PtSn₂S₆ (P3̄m1) was studied in optB88-vdW, where its calculated minimum direct band gap equals 1.471 eV.
Al₃Ga₃P₅As (P3m1) was studied in PET-OMat-S+D3(BJ) (machine-learned potential), where its elastic constant C44 equals 36.97 GPa.
ordered Ge₀.₅Si₀.₅O₂ (C2) (-2.4% biaxial strain parallel to (001)) was studied in DFT (PBE) (remark: doubtful), where its hole effective mass (harmonic mean over directions) equals 3.622 m_0.
AlGaY₂O₆ (P6̄m2) (with the lattice vectors of Sc₂GaAlO₆) was studied in DFT (PBEsol), where its electron effective mass equals 0.51 m_0.
Within DFT (PBE), beta-Mg3As2 (P-3m1) is found to have a calculated band gap of 0.95 eV. When Mg3As2 (cubic, Ia-3) is measured, the band gap is 2.6 eV.
Within DFT-LDA, SnVSe₄ (P2/m) (uniaxial [010] strain of -4.5%, laterally clamped) is found to have a net spin moment of 0.00 Bohr magnetons per atom.
Within r2SCAN meta-GGA, cubic caesium niobate is found to have a calculated minimum direct band gap of 1.701 eV.
Within DFT-LDA, VNb₂TaO₁₀ (Pm) (at 6 gigapascals) is found to have a calculated band gap of 0.98 eV.